| crystal | symmetry | functional | result |
|---|---|---|---|
| diselenium pentoxide | No. 14 | r²SCAN+rVV10 | first moment of the normalized selenium partial phonon density of states 269 cm^-1; first moment of the normalized oxygen partial phonon density of states 423 cm^-1 |
| Mg5SeTe4 | No. 156 | r²SCAN+rVV10 | first moment of the normalized magnesium partial phonon density of states 231 cm^-1; first moment of the normalized tellurium partial phonon density of states 93 cm^-1; first moment of the normalized selenium partial phonon density of states 123 cm^-1 |